Computed values

Q: What does optB88-vdW//r2SCAN+rVV10 give for the reaction Mo(C6H6)2 → Mo(C6H6)* + C6H6 at a full inhibitor layer of acetylacetone (enol) (bound by Hacac + OH* → C5H7O2* + H2O; 3.6 per nm²), less one molecule per cell, on amorphous Al2O3 with 7.2 OH per nm² (1.11 nm² cell) (remark: not checked against measurements; a lower path may exist; from a constrained structure, not a true saddle; one patch of a glass that a learned potential made; the constraint may raise the top; the slab has a lower form; the true top may be higher)?
A: The reaction barrier from the adsorbed state is 2.27 eV.

Q: What does scalar-relativistic ωB97M-V give for an isolated system of one neutral boron atom and one neutral titanium atom (lowest-energy state found, with respect to the isolated atoms) (remark: not checked against measurements)?
A: The interaction energy ΔE_int at 0.1 Å is 8163.0 eV, the interaction energy ΔE_int at 0.125 Å is 5740.7 eV, the interaction energy ΔE_int at 0.15 Å is 4245.4 eV, the interaction energy ΔE_int at 0.2 Å is 2524.0 eV, the interaction energy ΔE_int at 0.25 Å is 1593.7 eV and the interaction energy ΔE_int at 0.3 Å is 1052.3 eV.

Task: estimate the r2SCAN result for Mg on Ga's site next to O on N's site in wurtzite GaN (P63mc) (charge 0).
Answer: average net Bader charge of 3 gallium atoms at a distance of 2.5 Å from the defect centre 1.65 e, average net Bader charge of 2 nitrogen atoms at a distance of 2.5 Å from the defect centre -1.73 e, N Bader charge (one atom, 2.6 Å from the defect center) -1.73 e, average net Bader charge of 2 nitrogen atoms at a distance of 3.3 Å from the defect centre -1.61 e, average net Bader charge of 2 gallium atoms at a distance of 3.3 Å from the defect centre 1.61 e and average net Bader charge of 2 nitrogen atoms at a distance of 3.7 Å from the defect centre -1.62 e

Task: estimate the r2SCAN result for an O atom (bonded to 4 In; 3.00 Å from the defect) at interstitial H (charge +1; as a hydroxyl; nearest metals In at 2.4 Å, In at 2.4 Å, In at 2.8 Å, In at 2.9 Å and In at 3.3 Å) in amorphous In2O3 (remark: not checked against measurements; a learned potential made the glass; without the cell's charged background, about 0.2 eV higher per unit of positive charge; with the core hole its sign may differ).
Answer: O 1s XPS binding energy shift (initial-state approximation) referenced to the mean of all O sites in the defect-free film 0.03 eV and ΔEB(O 1s, initial state) with respect to the same site in the defect-free cell -0.04 eV

Q: What does ωB97M-V//ωB97X-D3(BJ) give for gaseous B(CF3)3 (name: tris(trifluoromethyl)borane) (remark: not checked against measurements; the ion is at best metastable)?
A: The ionization energy (adiabatic, cation rearranged) is 10.24 eV.

Q: What does RPBE give for Heusler Pd₂ScAl (Fm3̄m) (remark: the lattice has imaginary phonons at 295 K in one or more functionals)?
A: The cell length a is 6.442 Å.

Q: What does ωB97M-V//ωB97X-D3(BJ) give for gaseous Ir(OMe) (name: methoxoiridium)?
A: The multiplicity of the electronic ground state is 3.

Q: What does rev-vdW-DF2 on r2SCAN+rVV10 geometries give for the reaction Si-O + HF → Si-F + H-O of one molecule with one Si-O bond in vitreous Si₄O₅N₂ (single typical site: bond length 1.59 Å, Si under attack with 4 O neighbors, departing O with 2 Si neighbors and a bond angle of 128°) (remark: barely checked against measurements; a learned potential made the glass; probably about 0.2 eV too low, to judge by coupled cluster on molecules; the attacked bond doesn't fully break; a higher saddle may lie on the way)?
A: The transition state energy ETS (referenced to the free gas and pristine glass) is 1.09 eV and the transition-state energy above the molecule's lowest state beside the bond is 1.42 eV.

Q: What does LDA give for polar orthorhombic (Pca21) HfO2 with Sn on 6.25% of the cation sites ((111) film at 0% biaxial strain, one quasi-random Hf30Sn2O64 cell, single domain, axis 1 the long one and 3 along the polarization as counted from fluorite) (remark: not checked against measurements)?
A: The d33,f along the film normal is -1.58 pm/V.

Q: What does transition-state theory on rev-vdW-DF2//r2SCAN+rVV10 give for the reaction F* + HfCp(NMe2)3 → NMe2* + Hf(C5H5)F(NMe2)2 (HfCp(NMe2)3 = (cyclopentadienyl)tris(dimethylamido)hafnium) on a-SiO₂ with 4.1 F/nm² (in-plane cell area 1.45 nm², pressure of the gas 10 Pa) (remark: this method missed its lab check on sticking probabilities; a higher saddle may lie on the way; a lower path may exist; one patch of a glass that a learned potential made; the slab has a lower form)?
A: The base-10 logarithm of the reverse rate coefficient in s⁻¹ at 250 °C is 6.0 and the lg of the reactive collision probability at the surface at 250 °C is -2.8.

Q: What does CCSD(T)//ωB97X-D3(BJ) give for gaseous [CuF]2 (name: copper monofluoride dimer)?
A: The vertical IE is 9.50 eV.

Task: estimate the PBE0-D3(BJ) result for the gas-phase reaction HfF3 → HfF2 + F.
Answer: Hf-F internuclear distance to the outgoing ligand in the undissociated reactant 1.890 Å, Wiberg-Mayer bond order to the leaving group (total) 0.85, inverse compliance constant of the breaking bond 423 N/m, Q_Bader(L), L = leaving ligand, reactant geometry -0.73 e and electronic bond dissociation energy without fragment relaxation 659 kJ mol⁻¹

Task: estimate the r2SCAN+rVV10//rev-vdW-DF2 result for *WCl₆ + *SiI₃ → *WCl₅ + *SiClI₃ on Si-terminated tetragonal-phase WSi₂(112) (remark: the same calculation in rev-vdW-DF2 missed its lab check; only an estimate, as no saddle converged; further bonds break past the saddle).
Answer: activation energy Ea (reference: reactants adsorbed separately) 1.41 eV

Q: What does r2SCAN+rVV10 give for the reaction H2(g) + Cl* → H* + HCl(g) (exchange with a surface group; the two bonds swap partners) at a surface Si atom on Cl-covered Si0.5Ge0.5(001)-2×1, strained to the lattice of Si (−2.0%) (2.36 nm² cell) (remark: not checked against measurements; one random arrangement of the alloy)?
A: The E_ads of the unreacted molecule (negative = bound) is -0.03 eV, the reaction energy from separated reactants to separated products is 0.77 eV, the energy of reaction from isolated reactants to adsorbed products, before any product desorbs is 0.59 eV and the energy of desorption of the gaseous product is 0.18 eV.

Q: What does LDA on r2SCAN+rVV10 geometries give for a short-circuited Au(111)/Hf₀.₅Zr₀.₅O₂(001)/Au(111) capacitor with a polar Pca2_1 film (single-domain ordered-alloy film of 8 cation layers, abrupt interfaces, fcc-Au coherently strained to the film, cubic fluorite as the polarization reference) (remark: the same calculation in HSE06 missed its lab check; an electrode reconstructed)?
A: The electron Schottky barrier height with polarization pointing away from the interface is 2.55 eV, the electron Schottky barrier height with polarization pointing toward the interface is 2.48 eV, the p-type Schottky barrier with polarisation pointing away from the interface is 1.51 eV and the hole SBH at the interface on the head side of the polarization vector is 1.57 eV.

Q: What does r2SCAN+rVV10 give for Ce-doped t-Hf₀.₂₅Zr₀.₇₅O₂ (P42/nmc, 6.25% Ce on cation sites) (zero stress, one Zr₂₃Hf₇Ce₂O₆₄ special quasirandom structure (SQS))?
A: The density is 7.134 g/cm^3 and the effective frequency of the polar phonons is 197 1/cm.

Q: What does LAK on r2SCAN geometries give for an O atom (neighbours Ga at 1.85 Å (which has 4 O), Zn at 2.02 Å (4 O), In at 2.23 Å (4 O), In at 2.34 Å (6 O); 2.58 Å from the defect) at an O vacancy (charge +1; the missing O was bonded to 1 In, 1 Ga and 1 Zn; nearest metals In at 2.1 Å, Zn at 2.2 Å, Ga at 2.5 Å, Zn at 3.4 Å and Zn at 3.5 Å) in a-In–Ga–Zn–O with cation ratio In:Ga:Zn = 2:1:2 (remark: a learned potential made the glass; it may ionize in a larger cell; this form is never the stable one in HSE06)?
A: The s-channel spin population in the atom's projector augmented-wave sphere is 0.006 electrons and the l = 1 projected spin population in the atom's PAW augmentation sphere is 0.055 electrons.

Q: What does B3LYP-D4/C-PCM with 12 explicit outer waters give for [Ga(CH₃N₅)(OH)₂(H₂O)₃]⁺ in aqueous solution (octahedral, singlet, ligand bound by 1 ring N, protonated at ring N; ligand, in any protonation state: 5-aminotetrazolate)?
A: The ⟨r(Ga–N_ring)⟩ is 2.077 Å, the average Ga–O distance to the hydroxo ligands is 1.919 Å, the mean bond length ⟨Ga–Ow⟩ is 2.093 Å, the H-bond count with outer waters (solute as donor) is 7 and the number of H-bonds accepted from outer-shell waters is 4.

Q: What does PBEsol give for the band of the Al-N stretch of NH bonded to Al and Hf (mixed with the motion of the slab's own bonds; one mode per cell) at the reacting site after the step N-H* + Hf(NMe2)4 → N-Hf(NMe2)3* + HNMe2 on AlN(101̄0) passivated with one NH₂ group on every outermost Al and one H atom on every outermost N (in-plane cell area of 0.9 nm²) (remark: the product may have lower forms)?
A: The mean length of the bonds involved in the stretch is 1.825 Å.

Q: What does r2SCAN-D4/SMD//B3LYP-D4 give for the wet-chemical oxidation of the germanium–silicon bond in GeH₂(OH)–SiH₃ (SiGe cluster model) by aqueous peracetic acid (3 additional explicit water molecules, 1 M etchant, stepwise oxidation) (remark: this method missed its lab check; ωB97M-V's barriers for Ge and SiGe are far above those from measured etch rates)?
A: The largest free energy barrier at 25 °C measured from the reactants or any preceding minimum is 66.9 kJ mol⁻¹ and the log10 of the Eyring rate constant per bond (s⁻¹) at 25 °C and 1 M etchant is 1.1.

Q: What does ωB97M-V//ωB97X-D3(BJ) give for gaseous AuMe3(PMe3) (name: trimethyl(trimethylphosphine)gold) (remark: not checked against measurements; the ion is at best metastable; a dipole-bound anion wouldn't show in this basis)?
A: The adiabatic EA (anion relaxes to weakly associated fragments) is -0.13 eV.

Task: estimate the r2SCAN result for an O atom (bonded to 2 In and 2 Zn; 3.63 Å from the defect) at an O vacancy (charge +2; the missing O was bonded to 1 In, 1 Ga and 2 Zn; nearest metals Zn at 2.1 Å, Zn at 2.2 Å, In at 2.4 Å, Ga at 2.5 Å and In at 3.0 Å) in a-In–Ga–Zn–O with cation ratio In:Ga:Zn = 2:1:3 (remark: such values missed their lab check; a learned potential made the glass).
Answer: ¹⁷O NMR quadrupolar coupling parameter C_Q -3.22 MHz and asymmetry parameter η of the electric field gradient tensor 0.48

Task: estimate the HSE06 on r2SCAN geometries result for a Ga atom (with a share of the trapped electrons; neighbours O at 1.82, 1.83 and 1.91 Å; nearest metal Ga at 2.48 Å; 3.33 Å from the defect) at an O vacancy holding one H (charge -1; as H on metal; the missing O was bonded to 1 In, 1 Ga and 1 Zn; nearest metals Zn at 1.9 Å, In at 2.2 Å, Ga at 2.4 Å, Ga at 3.0 Å and Ga at 3.4 Å) in a-In–Ga–Zn–O with cation ratio In:Ga:Zn = 2:1:1 (remark: such values missed their lab check; a learned potential made the glass; metals trap two of the electrons, and in HSE06 such forms are almost never as stable as charge +1; includes a lasting rearrangement of the glass; the sign means little, as η is near 1).
Answer: C_Q(⁷¹Ga) -16.1 MHz and asymmetry parameter η of the electric field gradient tensor 0.86

Task: estimate the HSE06 result for O vacancy in the vicinity of the a-InGaZnO₄/a-SiO₂ interface (layer: amorphous InGaZnO₄, distance from interface 2: 6.3 Å, bonded atoms: 2 In + 2 Zn, Fermi level: VBM of a-InGaZnO₄, reference: O₂ molecules) (remark: one site in one model; not converged with the cell's size; an unsure charge correction; a lower structure may be missing; not checked against measurements).
Answer: formation energy, charge state +2 -2.45 eV